Calculated properties

rev-vdW-DF2 + harmonic transition-state theory gives inward diffusion of B at the Co/Si-terminated CoSi2(110) surface (1.2 B atoms/nm², from its most stable site up to 2.15 Å deep to that 2.15 to 4.3 Å deep) (remark: not checked against measurements; a host atom moved far off its site; a lower route may have been missed; the saddle leads to a state with a displaced host atom) a log10 k (k in s⁻¹) at 200 °C of -3.6, a log10 k (k in s⁻¹) at 300 °C of -0.7 and a log10 k (k in s⁻¹) at 400 °C of 1.3.